First-principles data

We ran DD-RSH-CAM on As at an interstitial site in boron nitride (BN) [F-43m] (remark: a lower state may be missing; not converged with the cell's size; the guest may have taken a host atom's site; this method missed its lab check) and found that its E(3+/+) - E_VBM is 1.94 eV, its E_CBM - E(3+/+) is 4.60 eV, its E(+/0) - E_VBM is 3.31 eV, its E_CBM - E(+/0) is 3.23 eV, its E(0/-) - E_VBM is 3.59 eV and its E_CBM - E(0/-) is 2.95 eV. We ran DD-RSH-CAM on O-site Se in ferroelectric orthorhombic zirconium(IV) oxide (Wyckoff 4a site, coordinated by 3 Zr and 1 O, mean neighbour distance 2.23 Å) and found that its E(4+/2+) - E_VBM is 2.05 eV, its E_CBM - E(4+/2+) is 4.42 eV, its E(2+/0) - E_VBM is 2.80 eV and its E_CBM - E(2+/0) is 3.67 eV. When Hf on In's site next to a vacancy of In in InGaZnO4 [P2/m] (with its cations ordered, in its lowest form at each charge) is calculated with DFT-HSE06 (remark: not checked against measurements), the E(-/2-) - E_VBM is 1.27 eV, the pressure coefficient of the (-1/-2) transition level relative to the valence band maximum is -6 meV/GPa and the d[EC − ε(-1/-2)]/dP is 30 meV/GPa. We ran DFT-r2SCAN on Al-site Ag in aluminium nitride (AlN) (ground-state configuration in each charge state) (remark: not checked against measurements) and found that its E(-/2-) - E_VBM is 2.08 eV, its pressure coefficient of the (-1/-2) transition level relative to the valence band maximum is 10 meV/GPa and its d[EC − ε(-1/-2)]/dP is 32 meV/GPa. When interstitial W in wurtzite GaN [P63mc] (net spin 1 μB at charge +1 and 0 μB at charge 0) is calculated with HISS (remark: the same atoms are lower as another defect; this method missed its lab check), the E(+/0) - E_VBM is 3.20 eV and the E_CBM - E(+/0) is 0.86 eV. We ran DD-RSH-CAM on Cu at an interstitial site in elemental silicon (Si) (remark: a lower state may be missing; a less sure level; may be too deep; less sure for a partly filled d or f shell; this method missed its lab check) and found that its E(+/0) - E_VBM is 1.00 eV and its E_CBM - E(+/0) is 0.09 eV. Measurements on Si (Fd-3m) find a defect level below the conduction band of 0.15 eV (for Cu, donor, interstitial Cu). When interstitial H in 4H-SiC [P63mc] (net spin 1 μB at charge 0 and 0 μB at charge -1, in a metastable form at charge -1) is calculated with DD-r²SCAN (remark: one charge is never the lowest (negative U)), the E(0/-) - E_VBM is 1.36 eV and the E_CBM - E(0/-) is 2.15 eV. When Au at an interstitial site in diamond (carbon) is calculated with DD-RSH-CAM (remark: a lower state may be missing; not converged with the cell's size; spin-orbit coupling matters here, and is left out; less sure for a partly filled d or f shell; a charge may not be stable; the guest may have taken a host atom's site; this method missed its lab check), the E(+/0) - E_VBM is 3.29 eV, the E_CBM - E(+/0) is 2.27 eV, the E(0/-) - E_VBM is 3.30 eV and the E_CBM - E(0/-) is 2.25 eV.